With DD-RSH-CAM, we obtain for Sr on the Ba site (SrBa) in rhombohedral BaTiO₃ (R3m, No. 160) (remark: this charge state isn't settled) a nearest-neighbour Sr–O distance, charge state +2 of 2.52 Å, an off-center distance of the Sr dopant, charge state +2 of 0.15 Å, a nearest-neighbour Sr–O distance, charge state 0 of 2.66 Å and an off-center distance of the Sr dopant, charge state 0 of 0.07 Å.
With DD-RSH-CAM, we obtain for Sr on Mg's site in MgO (Fm-3m) a nearest-neighbour Sr–O distance, charge state +1 of 2.23 Å, an off-center distance of the Sr dopant, charge state +1 of 0.02 Å, a nearest-neighbour Sr–O distance, charge state 0 of 2.29 Å and an off-center distance of the Sr dopant, charge state 0 of 0.00 Å.
With DFT (r2SCAN), we obtain for Sr on the Zn site (SrZn) in ZnInGaO₄ (R3m, No. 160) (remark: this charge state isn't settled) a nearest-neighbour Sr–O distance, charge state 0 of 2.24 Å and an off-center distance of the Sr dopant, charge state 0 of 0.09 Å.
With DD-RSH-CAM, we obtain for Sr on the Ti site (SrTi) in rutile TiO₂ (P4₂/mnm, No. 136) a nearest-neighbour Sr–O distance, charge state 0 of 2.21 Å, an off-center distance of the Sr dopant, charge state 0 of 0.48 Å, a nearest-neighbour Sr–O distance, charge state -1 of 2.25 Å, an off-center distance of the Sr dopant, charge state -1 of 0.29 Å, a nearest-neighbour Sr–O distance, charge state -2 of 2.26 Å and an off-center distance of the Sr dopant, charge state -2 of 0.15 Å.